Simulation summary

At the r²SCAN level, SnLu₂S₄ (space group Fd3̄m) shows a net moment of 0.00 μB/atom.
According to GGA-PBE, SiB₄N₅ (space group Imm2) has a density of 1.73 g/cm³, an energy above competing phases of 77 meV/atom and a cohesive energy of 6.71 eV/atom.
In the lab, Zn0.5Mn0.5Se (alloy, wurtzite, P63mc) shows a density of 4.7869 g/cm³ (X-ray density, X-ray diffraction). According to r²SCAN, MnZnSe₂ (space group P3m1) has a density of 4.83 g/cm³, an energy above competing phases of 15 meV/atom and a cohesive energy of 3.32 eV/atom.
According to r²SCAN+rVV10, anti-PbO-type cobalt(II) selenide has a largest atomic moment of 1.59 μB, a magnetisation of 0.00 T, a size of the spin polarisation at Fermi level of 0.0 % and a lead of parallel spins over the best other order of -74 meV per magnetic atom.